Simulation summary

formula; symmetry; case; functional; remark; result
ScGa2AlN4; Cmmm; -; TPSS; -; average electron effective mass 0.21 m0
In5P4Sb; Imm2; biaxial ε∥ = -2.4%, (100) plane; OFR2; -; "strain energy 13.32 meV atom⁻¹; mean in-plane stress σ∥ (positive = tensile) -2.904 GPa"
PbCdSn2Se4; C2/m; -; PBEsol; -; cell volume per atom 25.9 Å3/atom
cadmium diarsenide; Pna2_1; -; r2SCAN; without LO-TO splitting; ω_max(Γ) 262 cm^-1
NaTaN2; R-3m; -; PBEsol; -; ΔHf -1.03 eV atom⁻¹
CaCu2As2; P-3m1; -; PBEsol; without LO-TO splitting; ω_max(Γ) 239 cm^-1
Y6ZnAg; I4/mmm; -; LDA; doubtful: it includes the strain energy of another functional's geometry; excess enthalpy over a mechanical mixture of P4/mmm Y3Zn and P4/mmm Y3Ag 1.646 meV atom⁻¹
Sc6Ag4AlIn; I4/mmm; -; PET-OMat-S (machine-learned potential); -; "C44 50.64 GPa; Voigt-Reuss-Hill Poisson ratio ν_VRH 0.333; longitudinal sound velocity vl (polycrystalline) 4.500 km/s; polycrystalline transverse sound velocity 2.254 km/s; θD from elastic constants 274.4 K"